## H2O2-induced oxidation in water of the Si–Ge linkage in a Si(GeH3)(OH)2–GeH3 cluster representing SiGe, 4 further explicit waters, etchant at 1 mol/L, multistep oxidation
r²SCAN-D4/SMD//B3LYP-D4 results
remark: this method missed its lab check; ωB97M-V's barriers for Ge and SiGe are far above those from measured etch rates
Gibbs energy barrier at 25 °C (largest rise from the reactants or any minimum reached first): 52.3 kJ/mol
log10 of the Eyring rate per bond in s⁻¹ (25 °C, 1 mol/L of etchant): 3.6

## H3PO4-mediated Hf–O bond scission in the HfO2 model cluster Hf(OH)3-OHf(OH)3 in water, 1 further explicit water, etchant at 1 mol/L, an alternative to the lowest path found, a path on which the metal first binds the new group
ωB97M-V/SMD//B3LYP-D4 results
remark: this method missed its lab check; the metal has fewer neighbors than in many solids, so may react far more easily than its film; the metal may hold too few waters; ωB97M-V's barriers on metals are below measured ones; forms with a further bridge, which can be much lower, were left out
Gibbs energy barrier at 25 °C (largest rise from the reactants or any minimum reached first): 59.7 kJ/mol

## reaction of the SiGe oxide model cluster Si(OH)3-OGe(OH)3 with H3PO4 and H3O⁺ in water that breaks the Si–O bond, 3 further explicit waters, etchant at 1 mol/L, its parts already together, associative path
ωB97M-V/SMD//B3LYP-D4 results
remark: this method missed its lab check
Gibbs energy barrier at 25 °C (largest rise from the reactants or any minimum reached first): 61.3 kJ/mol
log10 of the Eyring rate per bond in s⁻¹ (25 °C, 1 mol/L of preassociated etchant): 2.0

## cleavage of the Si(OH)2-Si back bond (the Si-Si bond) by aqueous HF2⁻ and NH4⁺ on an edge of a ten-atom Si cluster capped with H, representing a Si(100) face, 3 further explicit waters, etchant at 1 mol/L, its parts already together, associative path
LC-ωPBE-D3(BJ)/SMD//B3LYP-D4 results
remark: this method missed its lab check
Gibbs energy barrier at 25 °C (largest rise from the reactants or any minimum reached first): 60.3 kJ/mol
log10 of the Eyring rate per bond in s⁻¹ (25 °C, 1 mol/L of preassociated etchant): 2.2

## aqueous cleavage of the Si-O bond of Si(CH3)(OH)2-OSiH3 (a cluster model of a low-k organosilicate) by water (helped by F⁻), 3 further explicit waters, etchant at 1 mol/L, associative path
ωB97M-V/C-PCM//B3LYP-D4 results
remark: this method missed its lab check
Gibbs energy barrier at 25 °C (largest rise from the reactants or any minimum reached first): 83.5 kJ/mol
log10 of the Eyring rate per bond in s⁻¹ (25 °C, 1 mol/L of etchant): -1.8

## the aqueous cleavage of the Sn-O bond of Sn(OH)3-OSi(OH)3 (a cluster model of a silicate of Sn) by HF2⁻, 3 further explicit waters, etchant at 1 mol/L, an alternative to the lowest path found, a path on which the metal first binds the new group
PBE0-D3(BJ)/SMD//B3LYP-D4 results
remark: this method missed its lab check; the metal has fewer neighbors than in many solids, so may react far more easily than its film; the metal may hold too few waters; ωB97M-V's barriers on metals are below measured ones; forms with a further bridge, which can be much lower, were left out
Gibbs energy barrier at 25 °C (largest rise from the reactants or any minimum reached first): 44.6 kJ/mol

## GeH(SiH3)(OH)–SiH3 + H3O⁺(aq) (Ge–Si acid hydrolysis, SiGe cluster model), 3 further explicit waters, etchant at 1 mol/L, an alternative to the lowest path found, dissociative path
ωB97M-V/C-PCM//B3LYP-D4 results
remark: this method missed its lab check; rough, as a constrained structure stands in for a saddle; probably too high, as the hydronium must stay beside the bond; ωB97M-V's barriers for Ge and SiGe are far above those from measured etch rates
Gibbs energy barrier at 25 °C (largest rise from the reactants or any minimum reached first): 202.3 kJ/mol

## aqueous Si–O hydrolysis (cluster: Si(OH)3-OSi(OSiH3)3, model for: SiO2, reagent: H2O, assisting species: H3PO4), 3 further explicit waters, etchant at 1 mol/L, associative path
PBE0-D3(BJ)/SMD//B3LYP-D4 results
remark: this method missed its lab check
Gibbs energy barrier at 25 °C (largest rise from the reactants or any minimum reached first): 65.6 kJ/mol
log10 of the Eyring rate per bond in s⁻¹ (25 °C, 1 mol/L of etchant): 1.3